Ru3PtCu2Al6 (I4mm) was studied in TM (remark: doubtful: the cell and its end members may not have kept one structure), where its mixing enthalpy with respect to P4/mmm Ru2CuAl3 and P4/mmm Pt2CuAl3 equals -26.68 meV/atom.